When HgBe4S3Se2 (Imm2) is calculated with DFT (PBEsol), the calculated smallest direct gap is 1.870 eV.
When Ca2Pd3AgGa4 (P-4m2) (biaxially strained by +1% in the (001) plane) is calculated with r2SCAN meta-GGA, the lattice constant a is 4.233 Å, the lattice constant c is 10.74 Å, the density is 6.783 g/cm³, the mean distance to the nearest neighbour is 2.665 Å, the shortest distance from Ga to its first shell of neighbours is 2.488 Å and the longest distance from Ga to its first shell of neighbours is 2.572 Å.
We ran r2SCAN meta-GGA on ZrAuSn (Pnma) and found that its density of states within about 0.4 eV of the Fermi level is 0.423 states/eV per atom.
When LaAg2Ga2 (I4/mmm) is calculated with SCAN+rVV10, the formation energy is -0.5 eV per atom.